First-principles data

| Crystal | Space group | Functional | Remark | Result |
|---|---|---|---|---|
| HgMg$_{2}$S$_{2}$Se | R3m | DFT (LDA) | - | effective mass of electrons 0.09 m_0 |
| CuRb2KO2 | I4/mmm | SOGGA | without LO-TO splitting | ω$_{max}$(Γ) 622 cm^-1 |
| RhSn | P213 | PBEsol+DMFT | - | largest lasting magnetic moment of any d shell in the paramagnetic regime 0.043 Bohr magnetons; instantaneous d-shell moment (maximum over sites) 1.142 Bohr magnetons; m*/m$_{band}$ 1.098 |
| Rb$_{2}$LiTlI$_{4}$ | P2/m | DFT (LDA) | - | effective mass of electrons 0.45 m_0 |